Computed values

formula & case & method & calculated band gap [eV] \\
\hline
FeCrO$_4$ (ferrous chromate) & 2D slab, uniaxial ΔL/L$_0$ = -1.5% along the in-plane direction orthogonal to a shortest lattice vector & PBE+U & 0.00 \\